| crystal | symmetry | system | functional | remark | result |
|---|---|---|---|---|---|
| α-cristobalite SiO2(101) with 4.9 NH2 per nm² | - | etch step (*O)3SiF + HF(g) + H2O(g) → (*O)2SiF2 + *OH + H2O(g) (HF breaking the Si-O back bond, with H2O as the proton's relay), 1.63 nm² cell | rev-vdW-DF2//r²SCAN+rVV10 | r2SCAN+rVV10 missed its lab check on barriers; the surface is metastable, as it has a lower form | transition state energy ETS referenced to the free reactants 0.16 eV; ΔE‡_rev (adsorbed products → TS) 0.47 eV |
| tetragonal rutile tin dioxide | - | Al dopant on a Sn site complexed with a Zn dopant on a Sn site, global-minimum configuration found for each charge state | DD-r²SCAN | not checked against measurements | relaxation volume in charge state -2 with the Fermi level at the valence band maximum -4.5 Å^3; relaxation volume at charge -2, Fermi level at the bottom of the conduction band -21.7 Å^3 |
| Ta(CO)* + CO* formation from Ta(CO)2* on the (10-11) plane of ε-TaN with a terminating N layer | - | - | optB88-vdW//rev-vdW-DF2 | the same calculation in rev-vdW-DF2 missed its lab check; the top lies below the separated reactants or products | forward barrier Ea,fwd, referenced to the adsorbed reactant 0.80 eV |
| Ta3B4 | Immm, no. 71 | single-crystalline, (010) top surface, I ∥ [100], specularity parameter p = 0 at all surfaces | r²SCAN + a Boltzmann size-effect model | not checked against measurements; its bulk resistivity comes from a calculation that missed its lab check | thin-film resistivity at 295 K and 5 nm thickness 17.6 μΩ cm; thin-film resistivity at 295 K and 10 nm thickness 12.6 μΩ cm; thin-film resistivity at 295 K and 20 nm thickness 10.0 μΩ cm |
| Ti–CH3CH(CH3)O bond scission in surface-bound Ti(CH3CH(CH3)O)4, yielding Ti(CH3CH(CH3)O)3* and CH3CH(CH3)O*, on the Si-terminated (111) facet of C54-phase TiSi2 with 7.7 coadsorbed Cl atoms per nm² | - | A = 1.82 nm² | r²SCAN+rVV10//rev-vdW-DF2 | the same calculation in rev-vdW-DF2 missed its lab check on clean surfaces' barriers; the surface itself rearranges; the layer rearranges into a higher form than its reference, and a lower one may exist; may include a further rebuilding of the surface; it binds differently on the clean surface | ΔETS relative to the clean surface (gas-phase reference for both) 0.69 eV |
| N2 on Ru(0001) in the presence of preadsorbed acac (2.5 ligands/nm²) | - | 1.59 nm² cell, acac: acetylacetonate | rev-vdW-DF2 | - | net Bader charge of the adsorbate -0.31 e; Δφ on adsorption 0.17 eV; ω_max of the adsorbate (harmonic) 2066 cm^-1 |
| wurtzite GaN | P63mc | F on N's site next to Ge on Ga's site, charge +1, Cs symmetry, atom: the defect's F, with 3 Ga as neighbours | RPBE at r²SCAN's lattice | - | Einstein frequency along the stiffest axis (all other atoms fixed) 337 cm^-1 |
| monoclinic P21/c ZrO2 with 12.5% cation-site Y doping and 3.12% of O sites vacant for charge compensation | - | on a (001) polar-phase template at -2% epitaxial strain, in its own energetically favored orientation, one Zr28Y4O62 quasirandom configuration | r²SCAN+rVV10 | - | effective coordination number (ECN) of Y 6.6; average bond distance of Y to its bonded neighbors 2.263 Å; effective coordination number (ECN) of Zr 6.4; average bond distance of Zr to its bonded neighbors 2.117 Å; effective coordination number (ECN) of O 3.3; average bond distance of O to its bonded neighbors 2.129 Å |
| rutile (titanium dioxide) | - | O vacancy, charge 0, spin 1, about C1 symmetry, nucleus: O with 3 Ti at 1.75 to 2.03 Å, 7.2 Å from the atom with the most spin | PBEsol on HSE06 geometries | - | isotropic ¹⁷O HFCC 1.96 MHz; anisotropic ¹⁷O hyperfine coupling constant b (A∥ = a + 2b) -0.72 MHz; ¹⁷O CQ 1.09 MHz; spin density integrated over the atom's Voronoi cell 0.011 electrons |
| gas-phase dissociative ionization e⁻ + SbH(iPr)2 → Sb(iPr)2⁺ + H + 2 e⁻ | - | - | ωB97M-V//ωB97X-D3(BJ) | not checked against measurements | thermochemical onset at 0 K 9.89 eV |
| otherwise hydrogen-covered, 2×1-reconstructed (001) surface of silicon | - | reaction GeCl3* + H* → GeCl2* + HCl(g) (elimination from an adsorbed fragment; the group's Cl leaves with the other site's H) at the two atoms of one dimer (Si-GeCl3 and Si-H), simulation cell of area 2.36 nm² | HSE06-D3(BJ)//r²SCAN+rVV10 | not checked against measurements; the path's product lies well above the lowest; the saddle may be that of another motion | ΔE‡_rev (adsorbed products → TS) 0.02 eV |
| In-Ga-Zn oxide (amorphous, 3:2:1 metal atomic ratio) | - | Ga atom (bonded to 4 O at 1.83 to 1.88 Å), sample 5, generated by quenching, no defect introduced | r²SCAN with semicore states | such values missed their lab check; a learned potential made the glass | NQCC C_Q for Ga-71 14.3 MHz |
| solid CaF2 | Fm-3m | etch reaction CaF2(s) + 2 H(Me2amd)(g) → Ca(Me2amd)2(g) + 2 HF(g) (Me2amd = N,N'-dimethylacetamidinate) | rev-vdW-DF2//r²SCAN+rVV10 | only r2SCAN+rVV10 has a lab check's verdict | energy change of the overall reaction per etched atom 4.84 eV |
| dissociation of Cl from adsorbed SiCl2OC(CH3)(CHC(CH3)(O)), leaving SiClOC(CH3)(CHC(CH3)(O))* with Cl* also adsorbed, on the Co/Si-terminated (110) facet of CoSi2 | - | - | optB88-vdW//rev-vdW-DF2 | the same calculation in rev-vdW-DF2 missed its lab check | forward barrier Ea,fwd, referenced to the adsorbed reactant 0.22 eV |
| amorphous In-Ga-O with In:Ga = 1:2 | - | O atom (bonded to 1 In and 2 Ga; 2.51 Å from the defect) at interstitial H (charge -1; as H on metal; nearest metals Ga at 1.8 Å, In at 2.1 Å, In at 2.4 Å, In at 3.3 Å and Ga at 3.5 Å) | HSE06 on r²SCAN geometries | such values missed their lab check; a learned potential made the glass; usually not the lowest form at this charge; includes a lasting rearrangement of the glass | NQCC C_Q for ¹⁷O 5.69 MHz |
| zinc-blende Si0.5Ge0.5 | F-43m, no. 216 | Ag dopant on a Si site, an ordered alloy, charge -2, spin 1/2, about C1 symmetry, nucleus: Si with 4 Ge at 2.39 to 2.41 Å, 6.06 Å from the atom with the most spin | PBEsol on HSE06 geometries | - | spin density integrated over the atom's Voronoi cell 0.026 electrons |
| aminated monoclinic HfO2(001), with 3.8 bridging NH2 and 3.8 bridging OH per nm² | - | O atom (bonded to H and O, and to Hf of the surface) of intact adsorbed H2O2, coverage 0.95 per nm² | r²SCAN+rVV10 | the surface is metastable, as it has a lower form | interatomic distance between bonded O and H atoms 0.98 Å; bonded O–O distance 1.47 Å; d(O–Hf_surf) 2.42 Å; z coordinate relative to the highest non-hydrogen atom of the slab without adsorbate 1.0 Å |
| reaction RhF6* → RhF5* + F* on Si-terminated MnP-type RhSi(011) (axes b < a < c) precovered with 12.6 H per nm² | - | A = 1.58 nm² | harmonic transition-state theory on optB88-vdW//rev-vdW-DF2 | the same calculation in rev-vdW-DF2 missed its lab check on clean surfaces' barriers; it may split as it lands; may be too fast, as any rise to the separated fragments isn't counted | log₁₀ of the forward rate constant kf (s⁻¹) at 200 °C 11.1; log₁₀ of the forward rate constant kf (s⁻¹) at 300 °C 11.4; log₁₀ of the forward rate constant kf (s⁻¹) at 400 °C 11.6 |
| V_O near the m-ZrO2(001)/a-SiO2 interface | - | 0.5 Å into monoclinic ZrO2 from interface 2, site bonded to 1 Si + 2 Zr | HISS | one site in one model; a metastable level in HSE06; the same calculation in HSE06 missed its lab check | CTL (+1/0) relative to the m-ZrO2 VBM 4.11 eV |
| a single Na adatom on bare MgO(100) | - | - | transition-state theory on rev-vdW-DF2 with r²SCAN+rVV10's prefactor | the same calculation in r2SCAN+rVV10 missed its lab check on barriers; only a scale, as the barrier is under 3 kT | hopping rate per path in the easiest direction at 250 °C 4e+11 s⁻¹; hopping rate per path in the easiest direction at 400 °C 7e+11 s⁻¹ |
| hydroxylated bixbyite In2O3(111), with 3.4 bridging OH per nm² | - | band of the symmetric Mo-O stretch of O bonded to In and Mo (one mode per cell) at the reacting site after the step O-H* + MoO2Cl2 → O-MoO2Cl* + HCl, 1.8 nm² cell | rev-vdW-DF2 | the product may have lower forms | mean bond distance of the stretching bonds 1.739 Å |
| rhombohedral BTO | R3m, no. 160 | Nb dopant on a Ba site | r2SCAN | the spin is unsure | N_unpaired (q = +3) 0.0; N_unpaired (q = +2) 1; on-site magnetic moment of Nb in the +2 charge state, integrated over the PAW sphere 0.70 μ_B |
| zero-bias junction of FE Hf0.5Zr0.5O2(001) (Pca2_1) with O-terminated IrO2(100) on both sides | - | 10 cation planes thick, ordered alloy, rutile IrO2 strained to fit the film, abrupt single-domain model, polarization counted from cubic fluorite, at the interface that the polarization points toward | r²SCAN+rVV10 | not checked against measurements; the film became distorted at an interface; the film reconstructed here | interlayer spacing between the last cation layer of the film and the first electrode layer 1.53 Å; rumpling of the electrode's first atomic plane 0.51 Å; Bader charge per unit area of the electrode half nearer the interface -2.22 e/nm²; mean O Bader charge (outermost O sites of the film) -1.14 e; maximum O–cation rumpling at the film's termination (positive for O outward) 1.24 Å |
| CH3NCH2 adsorbed on the Si-terminated NbSi2(10-12) surface precovered with 13.7 Si atoms/nm² | - | A = 1.53 nm² | rev-vdW-DF2 | the surface itself rearranges; the layer rearranges into a lower form than its reference | net Bader charge of the adsorbate -1.36 e; Δφ on adsorption -0.27 eV; ω_max of the adsorbate (harmonic) 2990 cm^-1 |